Computed values

Q: What does r2SCAN+SOC give for Y6CaSe8 (Fm-3m)?
A: The electronic DOS in a window of about ±0.4 eV centered on the Fermi energy is 0.262 states/eV per atom.

Task: estimate the HSE06 result for GaZnAg2Sc4 (R-3m).
Answer: electronic DOS in a window of about ±0.4 eV centered on the Fermi energy 0.528 states/eV per atom

Task: estimate the MACE-MPA-0 (machine-learned potential) result for NiZr3Si3 (C2/m).
Answer: Hill shear modulus 94.55 GPa, VRH Young's modulus 234.2 GPa and Poisson's ratio (Hill) 0.239

Q: What does PBEsol give for a (11-20)-oriented hcp elemental tin surface (P63/mmc) (10.1 Å film)?
A: The surface formation energy is 0.5 J/m^2.
As measured, Sn (I41/amd) has a mean surface energy of 0.685 J/m² (in Sn vapour, wire stretching).

Task: estimate the r2SCAN result for Al5Co2 (P63/mmc).
Answer: unit-cell parameter a 7.606 Å and unit cell dimension c 7.511 Å
Measurements on it find a = 7.68, c = 7.61 Å (D8_11 type).

Q: What does AM05 give for Co8ZrSc3 (R3m) (remark: doubtful: the cells may be in different spin or electronic states, so their differences needn't come from the stated change)?
A: The electronic DOS in a window of about ±0.4 eV centered on the Fermi energy is 1.320 states/eV per atom.

Task: estimate the optPBE-vdW result for a freestanding sheet of MnCrSe4 (P2/m) (1 layer).
Answer: cleavage energy Ecl 0.4 J/m^2

Q: What does rev-vdW-DF2 give for NbTi2P (Cmcm) (remark: doubtful: it includes the strain energy of another functional's geometry)?
A: The E_form is -0.8 eV/atom.